Calculated properties

| Crystal | Symmetry | Case | Method | Remark | Result |
|---|---|---|---|---|---|
| α-cristobalite SiO<sub>2</sub>(101) with 4.9 single Si-OH groups per nm² | - | reaction O-VCl3* + NH3 → O-VCl2(NH2)* + HCl (co-reactant's ligand exchange; following O-H* + VCl4 → O-VCl3* + HCl; the grafted V is bonded to one O and one OH of the surface), 1.63 nm² cell | transition-state theory on r2SCAN+rVV10 | this method missed its lab check on barriers; a lower path may exist; the products lie above the transition state | log10 of the reaction rate per free site in s⁻¹ from the gas at 1 Torr and 400 °C -0.3; log10 k (s⁻¹) for barrier crossing from the adsorbed state, 100 °C -8.0; log10 k (s⁻¹) for barrier crossing from the adsorbed state, 200 °C -3.7; log10 k (s⁻¹) for barrier crossing from the adsorbed state, 300 °C -1.0; log10 k (s⁻¹) for barrier crossing from the adsorbed state, 400 °C 1.0 |
| cubic GaP | - | Cu on the Ga site, charge -1, spin 1/2, about C1 symmetry, nucleus: Cu with 4 P at 2.29 to 2.30 Å, part of the defect and with the most spin | PBEsol on HSE06 geometries | - | net unpaired spin inside the atomic Voronoi polyhedron 0.198 electrons |
| α-PbO<sub>2</sub>-type TiO<sub>2</sub> supercell of 16 formula units with 3 Ti replaced by P and another 1 by Li | - | lowest arrangement found, stress-free | HSE06 on r2SCAN+rVV10 geometries | the same calculation in r2SCAN+rVV10 missed its lab check; the rutile cell can't hold a distortion that may lower it; the α-PbO2-type cell is partly reconstructed; these methods wrongly put other TiO2 phases below rutile; the α-PbO2-type cell's phonons weren't tested | relative phase energy E − E(rutile) 3.8 meV per formula unit |
| gaseous ZnCl(NC4H8) | - | name: chloro(pyrrolidino)zinc | binary-encounter-Bethe (BEB) theory on G0W0 levels//ωB97X-D3(BJ) | not checked against measurements | Maxwellian-averaged ionization rate coefficient at an electron temperature of 2 eV 5.4e-16 m³/s; Maxwellian-averaged ionization rate coefficient at an electron temperature of 3 eV 4.1e-15 m³/s; Maxwellian-averaged ionization rate coefficient at an electron temperature of 5 eV 2.6e-14 m³/s; Maxwellian-averaged ionization rate coefficient at an electron temperature of 10 eV 1.3e-13 m³/s |
| amorphous In-Ga-Zn-O (In:Ga:Zn = 4:2:3) | - | O atom (neighbours Zn at 1.87 Å (which has 4 O), In at 2.04 Å (5 O), In at 2.12 Å (5 O)), defect-free, quenched sample 6, 1 eV broadening, energy scale calibrated to ZnO's measured peak | r2SCAN with a full core hole | such values missed their lab check; a learned potential made the glass | oxygen K-edge photoabsorption onset (defined by σ reaching 0.25 Mb) 531.35 eV; intensity-weighted mean energy of the O K-edge absorption (528–548 eV) 538.73 eV; photon energy of the 1st of 4 absorption maxima at the oxygen K edge 533.0 eV; photon energy of O K-edge absorption peak 2 of 4 535.1 eV; energy of the 3rd of 4 absorption maxima at the oxygen K edge 537.4 eV; energy of the 4th of 4 peaks in the oxygen K-edge X-ray absorption spectrum 545.2 eV |
| bilayer of GaSe-type GaInTe2 (Te-Ga-In-Te from the bottom) on GaSe-type GaInTe2 (Te-In-Ga-Te from the bottom) in AbbA CbbC stacking | - | sites lettered from the bottom, anions in capitals | r2SCAN+rVV10 | not checked against measurements | relative stacking energy (reference: AbbA BaaB) -3.50 meV per unit cell; interlayer distance between facing atomic planes 3.422 Å; ω<sub>shear</sub> (rigid layers) 13.0 cm⁻¹; interlayer breathing mode of rigid layers 18.7 cm⁻¹ |
| tin-oxo resist model compound Sn(CH<sub>3</sub>)(OH)<sub>2</sub>-OSn(OH)<sub>2</sub>CH<sub>3</sub> undergoing Sn–O cleavage by HCl in aqueous medium | - | 3 further explicit waters, etchant at 1 mol/L, its parts already together, a path on which the metal first binds the new group | ωB97M-V/C-PCM//B3LYP-D4 | this method missed its lab check; the vibrations don't confirm a saddle; the metal has fewer neighbors than in many solids, so may react far more easily than its film; the metal may hold too few waters; ωB97M-V's barriers on metals are below measured ones; forms with a further bridge, which can be much lower, were left out | largest free energy barrier at 25 °C measured from the reactants or any preceding minimum 19.0 kJ mol⁻¹; log10(k<sub>Eyring</sub>/s⁻¹) per bond at 25 °C with 1 mol/L pre-associated etchant 9.5 |
| bare Cu(100) | - | ordered monolayer of the carboxylic acid C7HF5O2 (R-COOH → RCOO* + ½ H2, R = pentafluorophenyl), 3.94 molecules per nm², 2 per cell | rev-vdW-DF2 | this kind of calculation missed its lab check | monolayer height, measured from the uncoated surface's highest atom to the molecules' highest atom with H omitted 8.0 Å |
| reaction Ru(CH2CHCHCH2)(PhEt)* → Ru(CH2CHCHCH)(PhEt)* + H* on Ru(0001) precovered with 10.1 H per nm² | - | 1.59 nm² cell, PhEt: ethylbenzene | RPBE//rev-vdW-DF2 | the search may have missed a lower arrangement of the layer | apparent activation energy relative to the gas-phase reactant 0.86 eV; transition-state energy relative to that on the clean surface, both referenced to the gas phase 1.01 eV |
| wurtzite GaN | P6<sub>3</sub>mc, no. 186 | Al on the Ga site neighboring Si on the Ga site, charge +1, atom: Si with 4 N at 1.78 to 1.79 Å, part of the defect | r2SCAN | - | ground-state partial charge on silicon from Bader analysis 3.04 e |
| the aqueous cleavage of the Si-Ge bond of SiF3-Ge(GeH3)3 (a cluster model of SiGe) by water | - | 3 further explicit waters, in pure water, associative path | ωB97M-V/C-PCM//B3LYP-D4 | this method missed its lab check | Gibbs free energy of association of the separated reactants into the reactant complex at 25 °C 28.7 kJ mol⁻¹; Gibbs energy of activation for TS1 measured from the separated reactants (Si-O formation and H transfer, 25 °C) 50.4 kJ mol⁻¹; ΔG of the first intermediate (adduct) vs. separated reactants at 25 °C 32.6 kJ mol⁻¹; ΔG(isolated reactants → transition state 2) for cleavage of the Si–Ge bond at 25 °C 88.5 kJ mol⁻¹; G<sub>rel</sub> of intermediate 2 after bond scission and attachment of a new group to the center (25 °C, reference: separated reactants) 64.8 kJ mol⁻¹; G<sub>rel</sub> of the product complex (25 °C, reference: infinitely separated reactants) -51.5 kJ mol⁻¹ |
| gas-phase silylation reaction Nb(CH<sub>3</sub>)<sub>3</sub>Cl<sub>2</sub> + Si<sub>2</sub>H<sub>6</sub> → Nb(SiH<sub>3</sub>)(CH<sub>3</sub>)<sub>2</sub>Cl<sub>2</sub> + SiH<sub>3</sub>CH<sub>3</sub> | - | - | transition-state theory with Eckart tunneling on ωB97M-V//ωB97X-D3(BJ) | not checked against measurements | log10 of the high-pressure-limit rate constant (cm³ molecule⁻¹ s⁻¹) at 100 °C -35.2; log10 of the high-pressure-limit rate constant (cm³ molecule⁻¹ s⁻¹) at 200 °C -31.2; log10 of the high-pressure-limit rate constant (cm³ molecule⁻¹ s⁻¹) at 300 °C -28.5; log10 of the high-pressure-limit rate constant (cm³ molecule⁻¹ s⁻¹) at 400 °C -26.7 |